Simulation summary

Within r²SCAN, sulfur at the nitrogen position (S_N) (site 7 of 8) in ordered In₀.₆₂₅Ga₀.₃₇₅N [Pm, #6] (1 in 16) is found to have a lattice constant a of 5.977 Å, a lattice constant b of 3.426 Å, a lattice constant c of 11.29 Å, a mean distance from the doped site to its 4 nearest neighbours of 2.397 Å and a change in volume per atom of 3.882 %. Copper at the silver position (Cu_Ag) in YAgAl [P3m1, #156] (1 in 18) was studied in r²SCAN, where its lattice constant a equals 4.597 Å, its lattice constant c equals 7.053 Å, its mean distance from the doped site to its 3 nearest neighbours equals 2.586 Å and its change in volume per atom equals -0.468 %. Within r²SCAN, manganese at the ruthenium position (Mn_Ru) in Ta₂W₂Ru [I4/mmm, #139] (1 in 5) is found to have a lattice constant a of 3.175 Å, a lattice constant c of 15.98 Å, a mean distance from the doped site to its 8 nearest neighbours of 2.715 Å and a change in volume per atom of -0.664 %. Within GGA-PBEsol, NbO [Pm-3m] is found to have a lattice constant a of 4.191 Å. In the lab, it shows a = 4.211 Å (cubic). Pt substituting for In (4-fold site) in In3S4 [I41/amd] (1 in 12) was studied in r²SCAN, where its lattice constant a equals 7.710 Å, its lattice constant c equals 10.86 Å, its mean distance from the doped site to its 4 nearest neighbours equals 2.399 Å and its change in volume per atom equals -4.233 %. Within r²SCAN, Cd₆SSe₂Te₃ [Cm, #8] is found to have a lattice constant a of 16.50 Å, a lattice constant b of 4.462 Å and a lattice constant c of 10.60 Å. Within GGA-PBEsol, Mn₆Ge₂P [P6̄2m, #189] is found to have a lattice constant a of 6.319 Å and a lattice constant c of 3.097 Å. Tantalum at the niobium position (Ta_Nb) in Nb₂Mn₃Ge [R3̄m, #166] (25% Ta) was studied in GGA-PBEsol, where its lattice constant a equals 4.816 Å, its lattice constant c equals 11.95 Å, its mean distance from the doped site to its 16 nearest neighbours equals 2.866 Å and its change in volume per atom equals -0.144 %.